First-principles data

When the K interstitial in HfZrO4 (HZO) (Cmmm) is calculated with r2SCAN with HSE06 band edges (remark: a lower state may be missing; the carriers may be the host's own; a further charge may be stable), the max. stable charge state q is 1 e and the lower end of the stable charge-state range is 0.00 e.

When the Ni interstitial in InAlP2 (P-4m2) is calculated with r2SCAN with HSE06 band edges (remark: a lower state may be missing; a further charge may be stable; a charge may not be stable), the max. stable charge state q is 2 e.

We ran HSE06 hybrid DFT on interstitial Mn in beta-MoSi2 (P6222) (remark: a lower state may be missing; a further charge may be stable; this method missed its lab check) and found that its max. stable charge state q is 0.00 e.

When a vanadium-on-B substitution in Al7BN8 (Cm) (atomically ordered alloy) is calculated with DD-RSH-CAM (remark: this method missed its lab check), the max. stable charge state q is 2 e and the lower end of the stable charge-state range is -1 e.

We ran r2SCAN with HSE06 band edges on an Al-on-In substitution in bixbyite indium(III) oxide (lattice site of multiplicity 8 and Wyckoff letter a, bonded to 6 O, bond lengths averaging 2.18 Å) (remark: a further charge may be stable) and found that its max. stable charge state q is 1 e.

We ran DD-RSH-CAM on the O interstitial in GaAl3P4 (P-43m) (atomically ordered alloy) (remark: a lower state may be missing; this method missed its lab check) and found that its max. stable charge state q is 0.00 e and its lower end of the stable charge-state range is -2 e.

We ran DD-RSH-CAM on the P interstitial in BiSbTe3 (P2/m) (atomically ordered alloy) (remark: a lower state may be missing; a charge may not be stable; a further charge may be stable; this method missed its lab check) and found that its max. stable charge state q is 3 e and its lower end of the stable charge-state range is -1 e.

We ran HSE06 hybrid DFT on a Sr-on-La substitution in hexagonal lanthana (P-3m1) (remark: not checked against measurements) and found that its max. stable charge state q is 2 e.

When a Rh-on-Zn substitution in zinc-blende ZnTe is calculated with HSE06 hybrid DFT (remark: a charge may not be stable), the max. stable charge state q is 1 e.

We ran r2SCAN+rVV10 with HSE06 band edges on a Rh-on-Al substitution in GaAlSb2 (P-4m2) (atomically ordered alloy) (remark: a lower state may be missing) and found that its max. stable charge state q is 1 e.

When a Zr-on-Mg substitution in Mg3CdTe4 (P-43m) (atomically ordered alloy) is calculated with HSE06 hybrid DFT, the max. stable charge state q is 2 e and the lower end of the stable charge-state range is 0.00 e.

We ran DD-RSH-CAM on the Ni interstitial in normal spinel magnesium aluminum oxide (remark: a lower state may be missing; the carriers may be the host's own; a charge may not be stable; this method missed its lab check) and found that its max. stable charge state q is 4 e.